First-principles data

r²SCAN gives La8ScIn2 (#71) a field gradient Vzz (Sc) of -1.90 ×10²¹ V/m², a field gradient's asymmetry (Sc) of 0.05, a quadrupole coupling size (Sc) of 10.1 MHz, a highest NQR line (Sc) of 2.16 MHz, a field gradient Vzz (In) of 4.69 ×10²¹ V/m² and a field gradient's asymmetry (In) of 0.18. r2SCAN+rVV10 predicts that KYSiSe4 (#4) has a field gradient Vzz (K) of 0.85 ×10²¹ V/m², a field gradient's asymmetry (K) of 0.39, a quadrupole coupling size (K) of 1.24 MHz, a highest NQR line (K) of 0.637 MHz, a field gradient Vzz (Y) of -3.38 ×10²¹ V/m² and a field gradient's asymmetry (Y) of 0.91. r²SCAN gives SrRh2SnAs (#129) a field gradient Vzz (Sr) of 2.08 ×10²¹ V/m², a field gradient's asymmetry (Sr) of 0.00, a quadrupole coupling size (Sr) of 15.3 MHz, a highest NQR line (Sr) of 2.55 MHz, a field gradient Vzz (Sn) of -12.7 ×10²¹ V/m² and a field gradient's asymmetry (Sn) of 0.00. r²SCAN predicts that Pt3Sn (#194) has a field gradient Vzz (Sn) of -4.68 ×10²¹ V/m² and a field gradient's asymmetry (Sn) of 0.00. r²SCAN predicts that BaCu2 (I41/amd) has a field gradient Vzz (Ba) of 5.68 ×10²¹ V/m², a field gradient's asymmetry (Ba) of 0.00, a quadrupole coupling size (Ba) of 32.4 MHz, a highest NQR line (Ba) of 16.2 MHz, a field gradient Vzz (Cu) of 5.28 ×10²¹ V/m² and a field gradient's asymmetry (Cu) of 0.01. r2SCAN+rVV10 gives RbTl2F3 (#26) a field gradient Vzz (Rb) of -1.51 ×10²¹ V/m², a field gradient's asymmetry (Rb) of 0.17, a quadrupole coupling size (Rb) of 4.88 MHz and a highest NQR line (Rb) of 2.45 MHz. r²SCAN gives Y2Cu3Ga (#44) a field gradient Vzz (Ga) of 8.84 ×10²¹ V/m², a field gradient's asymmetry (Ga) of 0.27, a quadrupole coupling size (Ga) of 36.6 MHz and a highest NQR line (Ga) of 18.5 MHz. r2SCAN+rVV10 predicts that Bi4MnSe7 (Cm) has a field gradient Vzz (Mn) of -4.57 ×10²¹ V/m², a field gradient's asymmetry (Mn) of 0.09, a quadrupole coupling size (Mn) of 36.5 MHz and a highest NQR line (Mn) of 10.9 MHz. r²SCAN gives CsBaSbF6 (#143) a field gradient Vzz (Cs) of 11.2 ×10²¹ V/m², a field gradient's asymmetry (Cs) of 0.00, a quadrupole coupling size (Cs) of 0.926 MHz, a highest NQR line (Cs) of 0.198 MHz, a field gradient Vzz (Ba) of -18.9 ×10²¹ V/m² and a field gradient's asymmetry (Ba) of 0.00. r²SCAN predicts that CaNi4SbP2 (#123) has a field gradient Vzz (P) of 6.66 ×10²¹ V/m² and a field gradient's asymmetry (P) of 0.00. r²SCAN gives KNa3F4 (Cmmm) a field gradient Vzz (K) of 1.56 ×10²¹ V/m², a field gradient's asymmetry (K) of 0.81, a quadrupole coupling size (K) of 2.28 MHz and a highest NQR line (K) of 1.26 MHz. r²SCAN predicts that Ti2Pt3Cu3 (R32) has a field gradient Vzz (Ti) of 3.43 ×10²¹ V/m², a field gradient's asymmetry (Ti) of 0.00, a quadrupole coupling size (Ti) of 20.5 MHz, a highest NQR line (Ti) of 4.39 MHz, a field gradient Vzz (Cu) of -4.37 ×10²¹ V/m² and a field gradient's asymmetry (Cu) of 0.64. r²SCAN gives Cr2Pu5S12 (#12) a field gradient Vzz (Cr) of 0.80 ×10²¹ V/m², a field gradient's asymmetry (Cr) of 0.46, a quadrupole coupling size (Cr) of 2.89 MHz and a highest NQR line (Cr) of 1.50 MHz. r2SCAN+rVV10 gives CsFeUSe3 (#63) a field gradient Vzz (Cs) of -5.62 ×10²¹ V/m², a field gradient's asymmetry (Cs) of 0.97, a quadrupole coupling size (Cs) of 0.466 MHz, a highest NQR line (Cs) of 0.090 MHz, a field gradient Vzz (Fe) of -1.74 ×10²¹ V/m² and a field gradient's asymmetry (Fe) of 0.73. r²SCAN predicts that AuIn (Cmcm) has a field gradient Vzz (In) of 3.51 ×10²¹ V/m², a field gradient's asymmetry (In) of 0.39, a quadrupole coupling size (In) of 65.6 MHz and a highest NQR line (In) of 10.8 MHz. r2SCAN+rVV10 gives RbAu2SbSe4 (#23) a field gradient Vzz (Rb) of 1.77 ×10²¹ V/m², a field gradient's asymmetry (Rb) of 0.53, a quadrupole coupling size (Rb) of 5.71 MHz, a highest NQR line (Rb) of 2.99 MHz, a field gradient Vzz (Sb) of 1.51 ×10²¹ V/m² and a field gradient's asymmetry (Sb) of 0.57.